First-principles data

According to PBE+D3(BJ), Ga2AlP2N [No. 156] (-0.5% biaxial strain in the (11-20) plane) has an energy relative to the unstrained cell of 0.542 meV/atom and a mean in-plane stress, positive in tension of -0.992 GPa.
According to rev-vdW-DF2, a nanosheet of GeSb2Se2Te2 (+2.4% biaxial strain in its plane) has an energy relative to the unstrained cell of 7.938 meV/atom and a mean in-plane stress, positive in tension of 2.448 N/m.